1. rutile SnO2 (P42/mnm), +1.6% uniaxial strain along [110], other dimensions held: LAK strain-induced change in total energy 3.605 meV per atom, axial stress under uniaxial loading (tensile positive) 6.250 GPa
2. zincblende magnesium telluride, (001) biaxial strain, ε = -0.8%: PET-OMat-S (machine-learned potential) lattice thermal conductivity at 300 K, averaged over x, y and z 13.24 W m⁻¹ K⁻¹, κL (⊥ c, 300 K) 13.00 W m⁻¹ K⁻¹, κL along the c axis at 300 K 13.71 W m⁻¹ K⁻¹, lattice thermal conductivity (κxx + κyy + κzz)/3 at 300 K with one isotope per element 13.69 W m⁻¹ K⁻¹
3. tetragonal Ga₂AlAs₃ (I-4m2): GGA-PBEsol frequency of the lowest Γ-point optical mode (negative values denote imaginary frequencies) 71.69 cm-1, lattice thermal conductivity at 300 K, averaged over x, y and z 30.28 W m⁻¹ K⁻¹, κL (⊥ c, 300 K) 32.64 W m⁻¹ K⁻¹, lattice thermal conductivity (κxx + κyy + κzz)/3 at 300 K with one isotope per element 30.69 W m⁻¹ K⁻¹
4. TaRh (P4/nmm): HSE volume 16.0 Å3/atom
5. trigonal BaPtBiO₆ (P312), ε_[11-20] = -1%, uniaxial: GGA-PBEsol theoretical band gap 0.00 eV
6. tetragonal V₃Zn (P4/mmm): HSE theoretical band gap 0.00 eV
7. MgMoN2 (P63/mmc): GGA-PBEsol (remark: without LO-TO splitting) ω_max(Γ) 781 cm-1
8. rhombohedral TaO (tantalum(II) oxide) (R-3m), at p = 4 GPa: HSE frequency of the lowest Γ-point optical mode (negative values denote imaginary frequencies) 212.7 cm-1
9. tetragonal Rb₂PdH₂ (I4/mmm): r²SCAN relative permittivity εr (electronic contribution, averaged over directions) 4.536, orientationally averaged refractive index in the long-wavelength limit 2.130
10. tetragonal YAu₂Si₂ (I4/mmm): GGA-PBEsol electronic density of states near the Fermi level (within about 0.2 eV) 0.236 states/eV per atom, polarization-averaged intraband plasma energy 5.005 eV, Drude plasma frequency for light polarized in the basal plane 4.983 eV, Drude plasma energy ħω_p along the c axis 5.048 eV, (ρλ)_avg over directions 16.43 10⁻¹⁶ Ω m², ab-plane ρ × λ 17.70 10⁻¹⁶ Ω m²
11. trigonal CdZn₅S₄Se₂ (P3m1): r²SCAN volume 21.5 Å3/atom
12. half-Heusler HfPtGe (F-43m): B3PW91 theoretical minimum direct energy gap 2.344 eV